DFT results

Within HSE06 on r2SCAN geometries, a Zn atom (bonded to 4 O; 2.35 Å from the defect) at interstitial H (charge +1; as a hydroxyl; nearest metals Zn at 2.3 Å, Ga at 2.6 Å, In at 2.6 Å, In at 2.7 Å and Ga at 2.9 Å) in In-Ga-Zn oxide (amorphous, 2:3:1 metal atomic ratio) (remark: such values missed their lab check; a learned potential made the glass) is found to have a quadrupole coupling C_Q of ⁶⁷Zn of 21.7 MHz.
Interstitial Ta in zinc-blende ZnS in F-43m was studied in r2SCAN (remark: the spin is unsure; a lower state may be missing), where its unpaired electrons (charge +5) equals 0.0, its unpaired electrons (charge +4) equals 1, its unpaired electrons (charge +3) equals 2, its unpaired electrons (charge +2) equals 3, its unpaired electrons (charge +1) equals 2 and its unpaired electrons (charge -1) equals 0.0.
The reaction N-H* + BMe3 → N-BMe2* + CH4 (first ligand exchange) on β-Si3N4(0001) with 6.0 NH2 and 6.0 NH per nm² (1.50 nm² cell) was studied in transition-state theory on rev-vdW-DF2//r2SCAN+rVV10 (remark: r2SCAN+rVV10 missed its lab check on barriers), where its log10 of the rate of crossing the barrier in s⁻¹ (from the gas at 1 Torr, per free site, 100 °C) equals -9.3, its log10 of the rate of crossing the barrier in s⁻¹ (from the gas at 1 Torr, per free site, 200 °C) equals -7.5, its log10 of the rate of crossing the barrier in s⁻¹ (from the gas at 1 Torr, per free site, 300 °C) equals -6.3, its log10 of the rate of crossing the barrier in s⁻¹ (from the gas at 1 Torr, per free site, 400 °C) equals -5.4, its log10 of the rate constant of crossing the barrier in s⁻¹ (from the adsorbed state, 100 °C) equals -5.1 and its log10 of the rate constant of crossing the barrier in s⁻¹ (from the adsorbed state, 200 °C) equals -1.2.
Within rev-vdW-DF2, an ordered monolayer of the phosphonic acid C12H11O3P (R-PO(OH)2 → RPO3H* + H*, R = biphenyl-4-yl, H* on a surface anion) on clean AlN(10-10) (1-molecule cell, 3.24 molecules/nm²) (remark: not checked against measurements; protons moved, so the layer isn't quite the equation's product) is found to have a reaction energy per molecule (from the uncoated surface and the gas, negative if favourable) of -7.14 eV and a reaction energy per area (from the uncoated surface and the gas, negative if favourable) of -23.1 eV/nm².
Within r2SCAN, antipolar Pbca-Hf₀.₅Zr₀.₅O₂ with 6.25% of the host cations replaced by barium and 3.12% of the oxygen sites left vacant to compensate (epitaxially strained to the (111) plane of the polar phase at -2% biaxial strain, in its own lowest-energy orientation, single Hf₁₅Zr₁₅Ba₂O₆₂ SQS) (remark: not checked against measurements) is found to have a shortest edge of the pseudocubic cell of 4.996 Å, a middle edge of the pseudocubic cell of 5.119 Å and a longest edge of the pseudocubic cell of 5.273 Å.
Within B3LYP-D4/C-PCM, the second transition state in the aqueous cleavage of the Si-B bond of SiH2(OH)-BH3⁻ (a cluster model of boron-doped silicon) by acid hydrolysis with H3O⁺ (3 further explicit waters, etchant at 1 mol/L, direct path with no adduct; at this point: Si-O forms and Si-B breaks) is found to have a Si-B distance (bond to the leaving group) of 2.405 Å, a magnitude of the imaginary frequency of 85 cm-1, a Si-O distance (forming bond) of 2.550 Å and an angle between the forming bond and the bond to the leaving group of 155 degrees.
Within PBEsol on HSE06 geometries, aluminum on a lattice site adjacent to nitrogen on a lattice site (Al_C–N_C) in cubic C (carbon) in Fd-3m, cubic (charge -1, spin 1/2, about Cs symmetry, nucleus: C with 4 C at 1.49 to 1.55 Å, 1.49 Å from the atom with the most spin, mean of 2 alike) is found to have an isotropic ¹³C hyperfine coupling a of -16.6 MHz, an axial ¹³C hyperfine coupling b (A∥ = a + 2b) of 1.05 MHz and a net spin on the atom (in its Voronoi cell) of 0.006 electrons.
The reaction I(g) → I(surface) on initially bare Ru(10-10), after adsorbing 6.5 I per nm² (0.92 nm² cell) was studied in r2SCAN+rVV10 (remark: this method missed its lab check; its electronic state is in doubt; r2SCAN+rVV10's magnetism here may be an artefact), where its mean reaction energy (from zero up to this coverage) equals -3.55 eV.
An ordered monolayer of the thiol C6H5F9S (R-SH → RS* + ½ H2, R = 1H,1H,2H,2H-perfluorohexyl) on bare NiAl(110) (2.89 molecules per nm², 1 per cell) was studied in optB88-vdW on rev-vdW-DF2 geometries (remark: this kind of calculation missed its lab check; such changes were mostly too negative; noisy by about 0.05 eV), where its change in work function on coating equals -0.08 eV.
A magnesium substitutional on silicon adjacent to a scandium substitutional on silicon (Mg_Si–Sc_Si) in 4H-carborundum (4H polytype, charge +1, spin 2, on the hexagonal site of Si and the quasi-cubic site of Si, about Cs symmetry, nucleus: C with 3 Si at 1.85 to 1.86 Å and 1 Mg at 2.15 Å, 6.63 Å from the atom with the most spin) was studied in r2SCAN on HSE06 geometries (remark: the ground state is unsure; in a test radical the isotropic part was over 25% off the all-electron value), where its isotropic ¹³C hyperfine coupling a equals 15.3 MHz and its axial ¹³C hyperfine coupling b (A∥ = a + 2b) equals 8.82 MHz.
adsorbed Ni(CO)₄ splitting into adsorbed Ni(CO)₃ and adsorbed CO on the Si-terminated (111) facet of NiSi₂, precovered with 2.6 N(CH₃)₂ nm⁻² (1.15 nm² surface supercell) was studied in optB88-vdW//rev-vdW-DF2 (remark: the same calculation in rev-vdW-DF2 missed its lab check on clean surfaces' barriers; it binds differently on the clean surface), where its energy of the transition state less that on the clean surface, both relative to the gas equals 0.30 eV.
the reactant complex of the gas-phase abstraction Pt(CH3)2(cod) + F → Pt(CH2)(CH3)(cod) + HF (doublet; cod: 1,5-cyclooctadiene) was studied in PW6B95-D3(BJ)//ωB97X-D3(BJ) (remark: not checked against measurements), where its enthalpy at 298 K relative to the separated reactants equals -193.1 kJ/mol.
Within ωB97X-D3(BJ), gaseous Hf(PH2)F3 is found to have a dipole moment of 0.46 D.
one Bi adatom on O/W(110) (θ_O = 0.5 ML, 2×1 order, O in threefold hollows) (without surface reaction) was studied in r2SCAN+rVV10 (remark: this method missed its lab check), where its binding energy against the free atom (positive if bound) equals 3.01 eV.
Within PBEsol + Kubo-Greenwood, randomly placed Zn atoms on Si sites in NiSi in Pnma (12.0 per 100 lattice sites, or 24% of the Si sites, atoms at rest, averaged over directions) (remark: a cell changed shape, which a film might not allow) is found to have a residual resistivity of 41.2 μΩ cm and a residual resistivity per defect concentration of 3.4 μΩ cm per % of sites.
Within ωB97X-D3(BJ), the activated complex in the gas-phase protolytic reaction between GeH₄ and H₂O₂ that yields GeH₃OOH and H₂ (singlet reaction channel) is found to have a magnitude of the imaginary frequency of 1331 cm-1 and a total Hirshfeld charge on the first reactant's atoms of 0.03 e.
Within r2SCAN+rVV10//rev-vdW-DF2, solid Rh(C12H15Si)(cod) (C12H15Si has SMILES C[Si](C)(C)[c-]1ccc2ccccc21) (molecular crystal, space group Pbca, 8 formula units per primitive cell, hypothetical packing copied from the Co analogue) (remark: the same calculation in rev-vdW-DF2 missed its lab check on differences between like compounds) is found to have a static sublimation energy (no vibrations) of 130.4 kJ/mol and a sublimation enthalpy at 298 K (estimated as the static energy minus 2RT) of 125.5 kJ/mol.
the H₃PO₄-promoted aqueous-phase hydrolysis of the Si-O linkage in the Si(OSiH₃)₂(OH)-OSiH₃ cluster representing SiO₂ (extra explicit waters: 3, etchant: 1 M, mechanism: associative) was studied in ωB97M-V/SMD//B3LYP-D4 (remark: this method missed its lab check), where its electronic energy of the reactant complex relative to the separated reactants equals -26.1 kJ/mol.
Within RPBE, a single Au adatom at a close-packed step of Ni(100) is found to have a distance to the nearest Ni atom (at the step's foot) of 2.62 Å, a Bader charge (at the step's foot) of -0.35 e and a magnitude of its Hirshfeld spin moment (at the step's foot) of 0.02 μB.
the reaction Al(CH₃CH(CH₂)CH₃)2F* → Al(CH₃CH(CH₂)CH₃)2* + F* on Al-terminated D023-ZrAl₃(110) was studied in rev-vdW-DF2 (remark: this method puts whole depositions too far uphill), where its reaction energy (each species adsorbed separately) equals 0.15 eV.
Within PW6B95-D3(BJ)//ωB97X-D3(BJ), BBr₃ + PH₃ → BBr₂PH₂ + HBr (gas-phase protonolysis) is found to have a reaction enthalpy at 298 K of 45.0 kJ/mol.
a lone S adatom on the bare (001) facet of tetragonal W₂N (isotypic with β-Mo₂N) was studied in r2SCAN+rVV10 (remark: this method missed its lab check on barriers; the slab's magnetism may be an artefact; the surface is metastable, as it has a lower form), where its hopping diffusion barrier in the easiest direction equals 1.271 eV and its hopping diffusion barrier in the second easiest direction equals 1.663 eV.
Within PBEsol ΔSCF on r2SCAN+rVV10 geometries, a C atom (bonded to 3 H and C; one of 2 alike) of intact adsorbed iPrOH on amorphous Al2O3 with 7.2 OH per nm² (coverage 0.90 per nm²) (remark: not checked against measurements; one small patch, and a learned potential made the glass; the surface is metastable, as it has a lower form) is found to have a core-level C 1s binding-energy shift (relative to C bonded to 3 H and C in gaseous iPrOH, a mean over 2 such atoms) of -0.04 eV.
Within PBEsol, substitutional Ni on Si sites at the (131) twin boundary in C54 TiSi₂ (1.37 solute atoms per nm², with a the shortest axis and c the longest) (remark: not checked against measurements) is found to have a segregation energy from the same sort of site in bulk TiSi2 (negative if bound) (most stable site) of -1.20 eV.